Simulation summary

Task: estimate the WC result for the (1 0 0) surface of Sn₅Se₅S (C2/m, no. 12) (12.2 Å thick film).
Answer: density of states within about 0.2 eV of the Fermi level 0.598 states/eV per atom

Q: What does r2SCAN-L give for NbVSb4 (Cm)?
A: The density of states within about 0.2 eV of the Fermi level is 0.203 states/eV per atom.

Q: What does GGA-PBEsol give for the (100) surface of Sc5AsSe4 (Immm) (7.6 Å film)?
A: The density of states within about 0.2 eV of the Fermi level is 0.640 states/eV per atom.

Q: What does vdW-DF give for the (112̄0) surface of Nb₃WCN₃ (P3m1, no. 156) (7.3 Å thick film)?
A: The density of states within about 0.2 eV of the Fermi level is 0.557 states/eV per atom.

Task: estimate the BEEF-vdW result for a (100) film of La3Pd (about 7 Å thick, with Y for the outermost La).
Answer: density of states within about 0.2 eV of the Fermi level 1.279 states/eV per atom

Q: What does SOGGA give for η-AuSn₄ (Ccce, no. 68)?
A: The density of states within about 0.2 eV of the Fermi level is 0.439 states/eV per atom.

Q: What does GGA-PBEsol give for the (1 0 1) surface of Ca₉In₄ (I4/m, no. 87) (4.9 Å thick film)?
A: The density of states within about 0.2 eV of the Fermi level is 0.559 states/eV per atom.

Task: estimate the DFT-LDA result for the (101̄1) surface of MgZr₂ (C2/m, no. 12) (8.2 Å thick film).
Answer: density of states within about 0.2 eV of the Fermi level 1.279 states/eV per atom

Task: estimate the r²SCAN result for the (112̄0) surface of NbTi₂SiC₄ (P3m1, no. 156) (6.5 Å thick film).
Answer: density of states within about 0.2 eV of the Fermi level 0.388 states/eV per atom

Q: What does GGA-PBEsol give for the (0 0 1) surface of Ti₄Nb₂Mo (P1̄, no. 2) (18.1 Å thick film)?
A: The density of states within about 0.2 eV of the Fermi level is 1.411 states/eV per atom.

Task: estimate the GGA-PBEsol result for the (1 0 0) surface of SrMnPdAs₂ (I4̄m2, no. 119) (8.3 Å thick film).
Answer: density of states within about 0.2 eV of the Fermi level 0.589 states/eV per atom, spin polarisation near the Fermi level -4.17 % and largest spin moment on one atom 2.666 μB

Task: estimate the DFT-LDA result for the (112̄0) surface of Sc₂SiSe (R3̄m, no. 166) (11.3 Å thick film).
Answer: density of states within about 0.2 eV of the Fermi level 0.397 states/eV per atom

Q: What does MS0 give for the (1 1 0) surface of Ba₂Ca₃Ag₂ (C2/m, no. 12) (8.4 Å thick film)?
A: The density of states within about 0.2 eV of the Fermi level is 0.959 states/eV per atom.

Task: estimate the GAM result for the (1 0 0) surface of ruthenium diboride (Pmmn, no. 59) (18.5 Å thick film).
Answer: density of states within about 0.2 eV of the Fermi level 0.241 states/eV per atom

Q: What does optB86b-vdW give for the (1 0 1) surface of CaZn₄Al₂ (I4/mmm, no. 139) (8.2 Å thick film) (remark: doubtful)?
A: The density of states within about 0.2 eV of the Fermi level is 0.426 states/eV per atom.

Task: estimate the r2SCAN+D3(BJ)-ATM result for the (1 0 0) surface of Ag₃Sn (I4/mmm, no. 139) (4.2 Å thick film) (remark: doubtful: the k-mesh, or the interpolation on it, may be too coarse).
Answer: density of states within about 0.2 eV of the Fermi level 0.458 states/eV per atom

Q: What does DFT-LDA give for cubic CaAuBi?
A: The density of states within about 0.2 eV of the Fermi level is 0.120 states/eV per atom.

Task: estimate the GGA-PBEsol result for a (001)-oriented film of MgZr (t_film ≈ 10 Å, surface ∥ parent {100}_cubic, outermost Mg → Zn).
Answer: density of states within about 0.2 eV of the Fermi level 1.194 states/eV per atom

Q: What does r²SCAN give for the (100) surface of LaCu2InGe (P4/nmm) (8.5 Å film)?
A: The density of states within about 0.2 eV of the Fermi level is 0.631 states/eV per atom.

Q: What does HSE give for the (0 1 0) surface of Ag₇Cu₃ (Amm2, no. 38) (6.0 Å thick film) (remark: doubtful)?
A: The density of states within about 0.2 eV of the Fermi level is 0.284 states/eV per atom.

Task: estimate the vdW-DF-cx result for the (112̄0) surface of Hf₃ZrC₂N₂ (R3m, no. 160) (4.8 Å thick film).
Answer: density of states within about 0.2 eV of the Fermi level 0.344 states/eV per atom

Q: What does HSE give for the (112̄0) surface of HfAuIn (P6̄m2, no. 187) (7.0 Å thick film)?
A: The density of states within about 0.2 eV of the Fermi level is 0.515 states/eV per atom.

Q: What does rev-vdW-DF2 give for SrAuZnSi2 (I-4m2)?
A: The density of states within about 0.2 eV of the Fermi level is 0.228 states/eV per atom.

Task: estimate the mTASK result for the (112̄0) surface of ordered ScSe₀.₅S₀.₅ (R3m, no. 160) (10.9 Å thick film).
Answer: density of states within about 0.2 eV of the Fermi level 0.390 states/eV per atom